Calculated properties

Zn/Nb co-substituted wurtzite GaN with cation-site fractions of 33.3% Zn and 16.7% Nb (zero stress, single Ga24Zn16Nb8N48 SQS, monodomain state) was studied in r2SCAN+rVV10 (remark: not checked against measurements), where its piezoelectric stress coefficient e33 equals 1.47 C/m2, its piezoelectric stress coefficient e31 equals -0.42 C/m2, its piezoelectric stress coefficient e15 equals -0.17 C/m2 and its piezoelectric modulus e31,f of a laterally clamped film equals -1.04 C/m2.
Within DFT-HSE06, wurtzite AlN with In on 4.17% of the cation sites and Gd on 4.17% of the cation sites (stress-free, one quasi-random Al44In2Gd2N48 cell, single domain) (remark: not checked against measurements) is found to have a piezoelectric stress coefficient e33 of 1.53 C/m2, a piezoelectric stress coefficient e31 of -0.61 C/m2, a piezoelectric stress coefficient e15 of -0.34 C/m2 and a piezoelectric modulus e31,f of a laterally clamped film of -1.10 C/m2.
Within DFT-PBEsol, polar orthorhombic (Pca21) Hf0.5Zr0.5O2 with Al on 12.5% of the cation sites and Nb on 12.5% of the cation sites (stress-free, one quasi-random Hf12Zr12Al4Nb4O64 cell, single domain, axis 1 the long one and 3 along the polarization as counted from fluorite) (remark: not checked against measurements; functionals disagree widely) is found to have a piezoelectric stress coefficient e33 of -1.97 C/m2.
polar orthorhombic (Pca21) Hf0.5Zr0.5O2 with Sc on 18.8% of the cation sites and compensating vacancies on 4.69% of the O sites (no applied stress, random alloy modelled by one Hf13Zr13Sc6O61 SQS, single-domain, axis convention: 1 the longest axis, 3 parallel to P on the fluorite-referenced branch) was studied in r2SCAN+rVV10 (remark: not checked against measurements; the polar phase is strongly distorted; a more distorted form of the stress-free polar phase is lower; functionals disagree widely), where its piezoelectric stress coefficient e33 equals 0.10 C/m2.
wurtzite GaN with La on 8.33% of the cation sites ((0001) film at +2% biaxial strain, one quasi-random Ga44La4N48 cell, single domain) was studied in r2SCAN+rVV10 (remark: not checked against measurements), where its piezoelectric stress coefficient e33 equals 1.16 C/m2, its piezoelectric stress coefficient e31 equals -0.29 C/m2, its piezoelectric stress coefficient e15 equals -0.25 C/m2 and its piezoelectric modulus e31,f of a laterally clamped film equals -0.65 C/m2.
polar orthorhombic (Pca21) Hf0.5Zr0.5O2 with Ga on 6.25% of the cation sites and compensating vacancies on 1.56% of the O sites (single-domain (111) epitaxial film at 0% in-plane biaxial strain, single Hf15Zr15Ga2O63 SQS, 1 ∥ long axis, 3 ∥ polarization defined relative to the fluorite phase) was studied in r2SCAN+rVV10 (remark: not checked against measurements), where its piezoelectric stress coefficient e33 equals -1.29 C/m2, its piezoelectric stress coefficient e31 equals -1.49 C/m2, its piezoelectric stress coefficient e32 equals -1.61 C/m2, its piezoelectric stress coefficient e15 equals -0.23 C/m2 and its piezoelectric stress coefficient e24 equals 0.88 C/m2.
wurtzite AlN with Sc on 16.7% of the cation sites ((0001) film at +2% biaxial strain, one quasi-random Al40Sc8N48 cell, single domain) was studied in DFT-r2SCAN (remark: not checked against measurements), where its piezoelectric stress coefficient e33 equals 2.48 C/m2, its piezoelectric stress coefficient e31 equals -0.57 C/m2, its piezoelectric stress coefficient e15 equals -0.14 C/m2 and its piezoelectric modulus e31,f of a laterally clamped film equals -1.83 C/m2.
Within DFT (LDA), Zn0.67Mg0.33O (wurtzite), Al content 12.5% of cation sites, compensating cation vacancies 6.25% of cation sites (zero stress, single Zn23Mg16Al6O48 SQS, monodomain state) (remark: not checked against measurements) is found to have a piezoelectric stress coefficient e33 of 1.65 C/m2, a piezoelectric stress coefficient e31 of -0.63 C/m2, a piezoelectric stress coefficient e15 of -0.45 C/m2 and a piezoelectric modulus e31,f of a laterally clamped film of -1.63 C/m2.
Within DFT-PBEsol, polar orthorhombic (Pca21) Hf0.5Zr0.5O2 with La on 12.5% of the cation sites and compensating vacancies on 3.12% of the O sites ((111) film at +2% biaxial strain, one quasi-random Hf14Zr14La4O62 cell, single domain, axis 1 the long one and 3 along the polarization as counted from fluorite) (remark: not checked against measurements; the polar phase is strongly distorted) is found to have a piezoelectric stress coefficient e33 of -0.65 C/m2, a piezoelectric stress coefficient e31 of -1.83 C/m2, a piezoelectric stress coefficient e32 of -1.66 C/m2, a piezoelectric stress coefficient e15 of -0.26 C/m2 and a piezoelectric stress coefficient e24 of 0.68 C/m2.
Within DFT-PBEsol, polar orthorhombic (Pca21) Hf0.5Zr0.5O2 with Ba on 3.12% of the cation sites and compensating vacancies on 1.56% of the O sites (single-domain (111) epitaxial film at -3% in-plane biaxial strain, single Zr16Hf15BaO63 SQS, 1 ∥ long axis, 3 ∥ polarization defined relative to the fluorite phase) (remark: not checked against measurements) is found to have a piezoelectric stress coefficient e33 of -2.56 C/m2, a piezoelectric stress coefficient e31 of -1.20 C/m2, a piezoelectric stress coefficient e32 of -2.23 C/m2, a piezoelectric stress coefficient e15 of -0.13 C/m2 and a piezoelectric stress coefficient e24 of 0.76 C/m2.
B-substituted wurtzite GaN (8.33% cation-site substitution) ((0001) thin film under +2% biaxial strain, one quasirandom Ga44B4N48 supercell, monodomain state) was studied in DFT-r2SCAN (remark: not checked against measurements), where its piezoelectric stress coefficient e33 equals 0.86 C/m2, its piezoelectric stress coefficient e31 equals -0.15 C/m2, its piezoelectric stress coefficient e15 equals -0.08 C/m2 and its piezoelectric modulus e31,f of a laterally clamped film equals -0.36 C/m2.
Within DFT (LDA), polar orthorhombic (Pca21) HfO2 with N on 3.12% of the anion sites and compensating vacancies on 1.56% of the O sites ((111) film at +2% biaxial strain, Hf32O61N2 cell, single domain, axis 1 the long one and 3 along the polarization as counted from fluorite) (remark: not checked against measurements) is found to have a piezoelectric stress coefficient e33 of -1.13 C/m2, a piezoelectric stress coefficient e31 of -1.69 C/m2, a piezoelectric stress coefficient e32 of -1.34 C/m2, a piezoelectric stress coefficient e15 of -0.27 C/m2 and a piezoelectric stress coefficient e24 of 0.67 C/m2.
Within DFT-r2SCAN, Y-substituted wurtzite Al0.67Sc0.33N (2.08% cation-site substitution) (zero stress, single Al31Sc16YN48 SQS, monodomain state) (remark: not checked against measurements) is found to have a piezoelectric stress coefficient e33 of 2.45 C/m2, a piezoelectric stress coefficient e31 of -0.70 C/m2, a piezoelectric stress coefficient e15 of -0.24 C/m2 and a piezoelectric modulus e31,f of a laterally clamped film of -2.25 C/m2.
Within DFT-PBEsol, Ca/Ge co-substituted wurtzite GaN with cation-site fractions of 16.7% Ca and 16.7% Ge (zero stress, single Ga32Ca8Ge8N48 SQS, monodomain state) (remark: not checked against measurements) is found to have a piezoelectric stress coefficient e33 of 0.84 C/m2, a piezoelectric stress coefficient e31 of -0.44 C/m2, a piezoelectric stress coefficient e15 of -0.31 C/m2 and a piezoelectric modulus e31,f of a laterally clamped film of -0.74 C/m2.
Within DFT (LDA), wurtzite AlN with Ga on 83.3% of the cation sites (stress-free, one quasi-random Ga40Al8N48 cell, single domain) (remark: not checked against measurements) is found to have a piezoelectric stress coefficient e33 of 0.91 C/m2, a piezoelectric stress coefficient e31 of -0.50 C/m2, a piezoelectric stress coefficient e15 of -0.34 C/m2 and a piezoelectric modulus e31,f of a laterally clamped film of -0.72 C/m2.
Within r2SCAN+rVV10, B-substituted wurtzite Al0.67Sc0.33N (16.7% cation-site substitution) ((0001) thin film under -2% biaxial strain, one quasirandom Al24Sc16B8N48 supercell, monodomain state) (remark: not checked against measurements) is found to have a piezoelectric stress coefficient e33 of 1.77 C/m2, a piezoelectric stress coefficient e31 of -0.71 C/m2, a piezoelectric stress coefficient e15 of -0.34 C/m2 and a piezoelectric modulus e31,f of a laterally clamped film of -1.62 C/m2.
Within DFT-r2SCAN, Zn/Hf co-substituted wurtzite GaN with cation-site fractions of 4.17% Zn and 4.17% Hf (zero stress, single Ga44Zn2Hf2N48 SQS, monodomain state) (remark: not checked against measurements) is found to have a piezoelectric stress coefficient e33 of 0.82 C/m2, a piezoelectric stress coefficient e31 of -0.41 C/m2, a piezoelectric stress coefficient e15 of -0.27 C/m2 and a piezoelectric modulus e31,f of a laterally clamped film of -0.64 C/m2.
wurtzite AlN with Zn on 8.33% of the cation sites and Zr on 8.33% of the cation sites ((0001) film at -2% biaxial strain, one quasi-random Al40Zn4Zr4N48 cell, single domain) was studied in r2SCAN+rVV10 (remark: not checked against measurements), where its piezoelectric stress coefficient e33 equals 1.39 C/m2, its piezoelectric stress coefficient e31 equals -0.78 C/m2, its piezoelectric stress coefficient e15 equals -0.49 C/m2 and its piezoelectric modulus e31,f of a laterally clamped film equals -1.24 C/m2.
Within DFT (LDA), wurtzite Al0.75Sc0.25N with Si on 8.33% of the cation sites and C on 8.33% of the anion sites (stress-free, one quasi-random Al32Sc12Si4C4N44 cell, single domain) (remark: not checked against measurements) is found to have a piezoelectric stress coefficient e33 of 2.69 C/m2, a piezoelectric stress coefficient e31 of -0.79 C/m2, a piezoelectric stress coefficient e15 of -0.26 C/m2 and a piezoelectric modulus e31,f of a laterally clamped film of -2.38 C/m2.
Sc-substituted wurtzite AlN (33.3% cation-site substitution) (zero stress, single Al32Sc16N48 SQS, monodomain state) was studied in DFT-PBEsol, where its piezoelectric stress coefficient e33 equals 2.69 C/m2, its piezoelectric stress coefficient e31 equals -0.78 C/m2, its piezoelectric stress coefficient e15 equals -0.25 C/m2 and its piezoelectric modulus e31,f of a laterally clamped film equals -2.71 C/m2.
Within DFT-PBEsol, polar orthorhombic (Pca21) HfO2 with Lu on 12.5% of the cation sites and compensating vacancies on 3.12% of the O sites (no applied stress, random alloy modelled by one Hf28Lu4O62 SQS, single-domain, axis convention: 1 the longest axis, 3 parallel to P on the fluorite-referenced branch) (remark: not checked against measurements) is found to have a piezoelectric stress coefficient e33 of -0.54 C/m2, a piezoelectric stress coefficient e31 of 0.14 C/m2, a piezoelectric stress coefficient e32 of -0.97 C/m2, a piezoelectric stress coefficient e15 of 0.27 C/m2 and a piezoelectric stress coefficient e24 of 0.70 C/m2.
B-substituted wurtzite AlN (8.33% cation-site substitution) ((0001) thin film under +3% biaxial strain, one quasirandom Al44B4N48 supercell, monodomain state) was studied in DFT-PBEsol (remark: not checked against measurements), where its piezoelectric stress coefficient e33 equals 2.28 C/m2, its piezoelectric stress coefficient e31 equals -0.46 C/m2, its piezoelectric stress coefficient e15 equals -0.05 C/m2 and its piezoelectric modulus e31,f of a laterally clamped film equals -1.36 C/m2.
wurtzite AlN with Ca on 16.7% of the cation sites and Si on 16.7% of the cation sites ((0001) film at -3% biaxial strain, one quasi-random Al32Ca8Si8N48 cell, single domain) was studied in r2SCAN+rVV10 (remark: not checked against measurements; functionals disagree widely), where its piezoelectric stress coefficient e33 equals 0.47 C/m2.
Within DFT-r2SCAN, B-substituted wurtzite AlN (16.7% cation-site substitution) (zero stress, single Al40B8N48 SQS, monodomain state) (remark: not checked against measurements) is found to have a piezoelectric stress coefficient e33 of 1.11 C/m2, a piezoelectric stress coefficient e31 of -0.43 C/m2, a piezoelectric stress coefficient e15 of -0.11 C/m2 and a piezoelectric modulus e31,f of a laterally clamped film of -0.75 C/m2.